DFT results

1. rutile germanium dioxide [P42/mnm], Ir_Ge defect, charge 0, spin 1/2, about D2h symmetry, nucleus: Ge with 6 O at 1.86 to 1.92 Å, 2.92 Å from the atom with the most spin, mean of 2 alike: HSE06 hybrid DFT (remark: the isotropic part lacks core polarization) ⁷³Ge principal hyperfine coupling constant of smallest magnitude 2.19 MHz, ⁷³Ge A-tensor principal component (second largest in magnitude) 2.38 MHz, germanium-73 hyperfine interaction along the principal axis of strongest coupling 2.43 MHz
2. diamond-cubic germanium [Fd-3m], nearest-neighbor B_Ge–S_Ge pair, at the measured lattice, charge 0, spin 1/2, about Cs symmetry, nucleus: Ge with 3 Ge at 2.42 to 2.43 Å, with the most spin: HSE06 hybrid DFT (remark: the isotropic part lacks core polarization) ⁷³Ge principal hyperfine coupling constant of smallest magnitude -160 MHz, ⁷³Ge A-tensor principal component (second largest in magnitude) -161 MHz, germanium-73 hyperfine interaction along the principal axis of strongest coupling -227 MHz
3. zinc-blende SiGe [F-43m], vanadium (V, which isn't a vacancy) on Si's site, an ordered alloy, charge -1, spin 1, about Td symmetry, nucleus: Ge with 4 Si at 2.39 to 2.40 Å, 6.06 Å from the atom with the most spin, mean of 12 alike: HSE06 hybrid DFT (remark: the isotropic part lacks core polarization) ⁷³Ge principal hyperfine coupling constant of smallest magnitude 1.06 MHz, ⁷³Ge A-tensor principal component (second largest in magnitude) 1.08 MHz, germanium-73 hyperfine interaction along the principal axis of strongest coupling 1.45 MHz